r2SCAN+rVV10 predicts that a single Mo adatom on Cu(111) with Ta in a quarter of its top layer (remark: the adatom is metastable, as it's lower once it enters or rearranges the surface; the adatom is partly embedded, or the surface buckles under it; functionals disagree on its spin; the added element's arrangement is assumed) has an energy change for site exchange with a surface atom of -1.901 eV.

hybrid DFT (HSE06) gives Fe on Al's site in alpha-Al2O3 (space group R-3c) (charge -2, spin 3/2, about C3 symmetry, nucleus: O with 3 Al at 1.77 to 1.87 Å and 1 Fe at 2.02 Å, 2.02 Å from the atom with the most spin, mean of 3 alike) a local p-channel spin population (PAW-sphere projection) of 0.009 electrons.

LAK + Boltzmann transport gives face-centered cubic Ir(100) coated with a thin melt-quenched SiC film (layer of 44 atoms per nm², mean of 2 samples, 118 Å² surface cell) (remark: the same calculation in r2SCAN missed its lab check; a learned potential made the layer) a complement of the specularity parameter, 1 - p (0 for specular scattering) of 0.713 and a resistivity increase due to surface scattering times film thickness, per surface, for thick films of 5.35 μΩ cm nm.

rev-vdW-DF2 gives RuCp adsorbed on Ru(0001) precovered with 3.9 O per nm² (1.02 nm² cell) a q_ads (Bader) of 0.17 e, a work function shift upon adsorption of -0.87 eV and an ω_max of the adsorbate (harmonic) of 3160 cm-1.

transition-state theory on rev-vdW-DF2//r2SCAN+rVV10 gives the reaction MoCl5 → MoCl4* + Cl* at a full inhibitor layer of acetic acid (bound by AcOH → C2H3O2* + H*; 3.2 per nm²) on clean C54-TiSi2(001) (1.57 nm² cell, gas at 10 Pa) (remark: not checked against measurements; an unconfirmed saddle; the slab has a lower form; with estimated vibrations) an Arrhenius activation energy at 400 °C, relative to the adsorbed state of 0.09 eV, a log10 of the surface reaction rate constant relative to the adsorbed state, k in s⁻¹, T = 400 °C of 12.5 and a log10 of the reaction probability per surface collision at 400 °C of 0.0.

scalar-relativistic r2SCAN gives an isolated neutral Se–La atom pair (lowest electronic state found, classical scattering by the repulsive part of the potential, La striking Se at rest, by laboratory energy) (remark: not checked against measurements) a nuclear stopping cross section at 276 eV of 682 eV Å², a nuclear stopping cross section at 828 eV of 1260 eV Å², a nuclear stopping cross section at 2759 eV of 2280 eV Å² and a nuclear stopping cross section at 8277 eV of 3600 eV Å².

DD-RSH-CAM predicts that Cu at the Li position in ferroelectric LiNbO3 (remark: less sure for a partly filled d or f shell; the carriers may be the host's own; a charge may not be stable; this method missed its lab check) has an E(+3/+4) - E_VBM of 0.90 eV, an E_CBM - E(+3/+4) of 5.39 eV, an E(+2/+3) - E_VBM of 1.30 eV and an E_CBM - E(+2/+3) of 4.99 eV.

r2SCAN-D4//ωB97X-D3(BJ) gives the product complex of the gas-phase ligand exchange Co(CH2CHCH2)(CO)3 + SiH3N(CH3)2 → Co(N(CH3)2)(CO)3 + SiH3CH2CHCH2 (singlet) (remark: not checked against measurements) an enthalpy minus the summed enthalpies of the isolated reactants, all at 298 K of 104.8 kJ/mol.

DFT (r2SCAN) gives a defect pair of an O vacancy defect and a Si vacancy defect in low quartz (O2Si) (charge -2, atom: Si with 4 O at 1.54 to 1.68 Å, 3.0 Å from the defect) a ground-state q_Bader(Si) of 3.18 e and a change in Si Bader charge relative to the perfect crystal of -0.05 e.

DFT (r2SCAN) gives an In atom (bonded to 5 O; 3.21 Å from the defect) at interstitial H (charge -1; as a hydroxyl; nearest metals Zn at 2.5 Å, Zn at 2.5 Å, Zn at 2.6 Å, In at 2.7 Å and In at 2.7 Å) in amorphous In-Ga-Zn oxide (In:Ga:Zn = 2:1:3) (remark: such values missed their lab check, which had only other elements; a learned potential made the glass; metals trap two of the electrons, and in HSE06 such forms are almost never as stable as charge +1; includes a lasting rearrangement of the glass) a ¹¹⁵In quadrupolar coupling constant C_Q of 282 MHz and an EFG asymmetry parameter η of 0.50.

scalar-relativistic MP2 gives an isolated neutral Ca–Y atom pair (lowest electronic state found, head-on collision, by centre-of-mass energy) (remark: not checked against measurements) a classical turning point at 10 eV of 1.735 Å, a classical turning point at 30 eV of 1.407 Å, a classical turning point at 100 eV of 1.081 Å, a classical turning point at 300 eV of 0.817 Å and a classical turning point at 1000 eV of 0.560 Å.

transition-state theory on ωB97M-V//r2SCAN+rVV10 predicts that the reaction SiMe(NMe2)3 → SiMe(NMe2)2* + NMe2* (SiMe(NMe2)3 = tris(dimethylamino)(methyl)silane) on amorphous HfO2 surface bearing 6.7 OH groups per nm² (1.19 nm² cell, gas at 10 Pa) (remark: r2SCAN+rVV10 missed its lab check on sticking probabilities; one patch of a glass that a learned potential made; other bonds change too; the product can fall back, so it assumes a further step that takes 1 s; with estimated vibrations) has a log10(net TOF / s⁻¹) at 150 °C, without competing reactions of -9.1, a log10(net TOF / s⁻¹) at 250 °C, without competing reactions of -8.8, a log10(net TOF / s⁻¹) at 350 °C, without competing reactions of -10.1 and a log10(net TOF / s⁻¹) at 450 °C, without competing reactions of -11.1.

hybrid DFT (HSE06) predicts that P at the Si position in sinoite (N2OSi2) (charge 0, spin 1/2, about C1 symmetry, nucleus: Si with 1 O at 1.63 Å and 3 N at 1.71 to 1.72 Å, 2.98 Å from the atom with the most spin) (remark: this charge is never the stable one; the isotropic part lacks core polarization) has an isotropic part of the ²⁹Si hyperfine tensor of 6.04 MHz and an anisotropic HF interaction constant b for ²⁹Si (defined by A∥ = a + 2b) of -1.55 MHz.

hybrid DFT (HSE06) gives tetragonal (P42/nmc) HfO2 co-doped with 12.5 at.% Gd and 12.5 at.% Nb (cation basis) (stress-free, one quasi-random Hf24Gd4Nb4O64 cell) (remark: not checked against measurements; the tetragonal cell is distorted, and is tetragonal only on average) a short lattice constant of the pseudocubic cell of 5.108 Å, an intermediate axis length of the pseudocubic unit cell of 5.123 Å and a max(a_pc, b_pc, c_pc) of 5.198 Å.

ωB97X-D3(BJ) predicts that gaseous MoCl3(NEtMe)⁺ (doublet, cation of: trichloro(ethylmethylamido)molybdenum) has a max. Hirshfeld spin on any one Cl atom of 0.09 and a Hirshfeld spin on the ethylmethylamide ligand of -0.03.

LDA on r2SCAN+rVV10 geometries predicts that a SrRuO3/t-PbTiO3 (P4mm)/SrRuO3 (001) junction with SrO-terminated electrodes at zero bias (short circuit) (17 cation planes thick, ending in TiO2, cubic perovskite SrRuO3 strained to fit the film, abrupt single-domain model, with Zr in place of all the outermost cations at its top interface, polarized toward the top interface) (remark: not checked against measurements; sensitive to spin; a band edge is near the Fermi level in r2SCAN+rVV10, so carriers may spill into the film) has an E_⊥ in the film (normal to the film plane, negative if opposing P) of -4.3 MV/cm.

DFT (PBEsol) gives interfacial diffusion of Cl along the N-terminated Cu(111)–TiN(111) coincidence boundary (matched at 4:3 surface cells, rotated by 30°, TiN strained by -2.4% and -2.4%) (remark: the same calculation in r2SCAN missed its lab check; an idealized interface) a ΔE_sub of Cl relative to the most stable Cl state there of 0.00 eV and an energy of the Cl–vacancy complex on Cu sites above the most stable Cl configuration there of 0.02 eV.

LAK on r2SCAN geometries gives an H atom (of a hydroxyl; nearest O at 0.973 and 2.29 Å; its O has In at 2.22 Å (which has 5 O), In at 2.28 Å (6 O), In at 2.42 Å (5 O)) at interstitial H (charge +1; as a hydroxyl; nearest metals In at 2.6 Å, In at 2.8 Å, In at 2.9 Å, In at 3.0 Å and Ga at 3.1 Å) in amorphous In-Ga-Zn-O (In:Ga:Zn = 2:2:1) (remark: such values missed their lab check, which had only other elements; a learned potential made the glass) a ²H quadrupolar coupling constant (C_Q) of 0.276 MHz and an EFG asymmetry parameter η of 0.03.

rev-vdW-DF2 predicts that the band of the antisymmetric N-H stretch of hydrogen-bonded NH2 bonded to Si (one mode per cell) on amorphous Si3N4 at surface coverages of 4.3 nm⁻² for NH2 and 4.3 nm⁻² for NH (1.2 nm² cell) (remark: one small patch, and a learned potential made the glass) has an average interatomic distance in the bonds that stretch of 1.017 Å.

DFT (r2SCAN) predicts that the inversion boundary (IDB* model) with (10-10) boundary plane in hexagonal InN (space group P63mc, #186) (with 10×10²⁰ free holes per cm³) has an excess volume per unit fault area, ΔV/A of 0.06 Å.

scalar-relativistic MP2 predicts that an isolated neutral B–Mo atom pair (lowest electronic state found, classical scattering by the repulsive part of the potential, by centre-of-mass energy) (remark: not checked against measurements) has a momentum-transport cross section for collisions at 100 eV of 2.35 Å², a momentum-transport cross section for collisions at 300 eV of 1.34 Å², a momentum-transport cross section for collisions at 1000 eV of 0.609 Å² and a momentum-transport cross section for collisions at 3000 eV of 0.260 Å².

DFT (PBEsol) gives Zr at the Mg position in MgO (charge +2) an interatomic separation r(Zr-O) for the 6 O atoms closest to Zr of 2.09 Å and a stretching force constant between zirconium and each of its 6 nearest oxygen atoms of 6.6 eV/Å².

harmonic transition-state theory on rev-vdW-DF2 predicts that the reaction C2* → 2 C* on Mo(321) (remark: this method missed its lab check on barriers) has a log₁₀ of the forward rate constant k_f (s⁻¹) at 200 °C of -3.6, a log₁₀ of the forward rate constant k_f (s⁻¹) at 300 °C of -0.7, a log₁₀ of the forward rate constant k_f (s⁻¹) at 400 °C of 1.4 and a log10(k_rev/s⁻¹) at 300 °C, per site at unit coverages of 1.9.

r2SCAN with a full core hole predicts that an O atom (neighbours In at 2.11 Å (which has 5 O), In at 2.23 Å (4 O), In at 2.25 Å (5 O), In at 2.34 Å (5 O); 2.09 Å from the defect) at an O vacancy (charge +2; the missing O was bonded to 4 In; nearest metals In at 2.1 Å, In at 2.3 Å, In at 2.7 Å, In at 2.9 Å and In at 3.2 Å) in amorphous In-Ga-Zn-O (In:Ga:Zn = 10:1:1) (1 eV broadening, energy scale calibrated to ZnO's measured peak) (remark: such values missed their lab check; a learned potential made the glass) has an oxygen K-edge photoabsorption onset (defined by σ reaching 0.25 Mb) of 531.39 eV, an O K-edge XAS centroid (528–548 eV) of 538.19 eV, an O K-edge XANES peak energy (peak 1 of 3) of 532.9 eV, an O K-edge photoabsorption peak location (no. 2 of 3) of 536.4 eV and a position of the 3rd of 3 oxygen K-edge X-ray absorption peaks of 538.0 eV.

PBE0-D3(BJ)//ωB97X-D3(BJ) gives the gas-phase dissociative ionization e⁻ + Ni(MeCp)H → Ni(MeCp)⁺ + H + 2 e⁻ (remark: not checked against measurements; a ground state's spin is unsure) a thermochemical threshold E_th(0 K) of 9.41 eV.

transition-state theory with Eckart tunneling on PW6B95-D3(BJ)//ωB97X-D3(BJ) gives the gas-phase ligand exchange Rh(acac)3 + BH3 → RhH(acac)2 + BH2OC(CH3)(CHC(CH3)(O)) (acac: acetylacetonate) (remark: not checked against measurements; overstated, as the saddle lies below the reactants) a log10 k at 100 °C (high-pressure limit, k in cm³ molecule⁻¹ s⁻¹) of -13.5, a log10 k at 200 °C (high-pressure limit, k in cm³ molecule⁻¹ s⁻¹) of -13.4, a log10 k at 300 °C (high-pressure limit, k in cm³ molecule⁻¹ s⁻¹) of -13.4 and a log10 k at 400 °C (high-pressure limit, k in cm³ molecule⁻¹ s⁻¹) of -13.3.

PBEsol ΔSCF on r2SCAN+rVV10 geometries gives a surface Ta atom (bonded to 5 N, and to Si of the adsorbate; 0.6 Å below the adsorbate-free surface's top heavy atom) beside reacted SiHCl3 (split into Cl2HSi (on Ta) and Cl (on Ta)) on TaN(100) (cubic, clean, distorted) (coverage 0.65 per nm²) (remark: its lab check passed, but had no case like this; the thin slab distorts; the surface is metastable, as it has a lower form; the slab is probably too thin, so it may be 0.4 eV off; its calibration, in a metal, may not carry over; other products may be lower) a BE(Ta 4f7/2) relative to the Fermi edge with single-line experimental calibration of 23.46 eV.

HISS gives Os at the Zr position in monoclinic O2Zr (space group P21/c, #14) (net spin 2 μB at charge 0 and 1 μB at charge -1) (remark: the host also self-traps holes; such values missed their lab check) an E_em for hole capture at q = -1 (vertical, if radiative) of 3.16 eV and a vertical excitation energy from the VBM to the defect level, initial charge state 0 of 5.02 eV.

DFT (r2SCAN) gives a substitutional nitrogen impurity (N_O) in amorphous InGaZnO4 prepared by melt quenching at 3 K/ps (at an O site originally bonded to Ga at 1.84 Å, In at 2.06 Å, In at 2.12 Å) (remark: a learned potential made the glass; not checked against measurements, and a related check on crystals missed; a single hole may be bound too weakly; one site in one model) an E_CBM - E(0/+1) of 0.94 eV, an E_CBM - E(-1/0) of 0.56 eV, an E(0/+1) - E_VBM of 0.61 eV and an E(-1/0) - E_VBM of 0.99 eV.

HSE06+D3(BJ) gives an S vacancy near the interface of an amorphous Al2O3 layer on a MoS2 monolayer (1.5 Å into the monolayer MoS2 from interface 2, at a site bonded to 3 Mo) (remark: one site in one model; a nearby site is lower; a lower state of another sort isn't counted; a broken-symmetry spin state; this method missed its lab check; includes rebonding) a vertical level above valence band of monolayer MoS2 (charge 0 to -1) of 1.66 eV, a Franck-Condon shift in the final state of the 0 → -1 charge transition of 0.22 eV, a vertical level above valence band of monolayer MoS2 (charge -1 to 0) of 1.26 eV, a Franck-Condon shift in the final state of the -1 → 0 charge transition of 0.18 eV and an offset ΔQ of the potential energy minima in the configuration coordinate diagram, 0/-1 of 6.4 amu^½ Å.

rev-vdW-DF2 predicts that the SiH* adlayer on Sc–Si-terminated ScSi(010) (axis lengths c < a < b) (1.16 nm² cell) (remark: the program warned about an electronic state) has a work function at a coverage of 12.0 per nm² of 3.96 eV, an average Bader charge per adsorbate at a coverage of 12.0 nm⁻² of -0.26 e, a work function at a coverage of 13.8 per nm² of 4.05 eV and an average Bader charge per adsorbate at a coverage of 13.8 nm⁻² of -0.24 e.

r2SCAN-D4//ωB97X-D3(BJ) gives electron-impact ion-pair formation of Hf⁺ and I⁻ from gas-phase HfI (remark: not checked against measurements; an atom's spin-orbit lowering may be too small) a thermochemical threshold E_th(0 K) of 7.04 eV.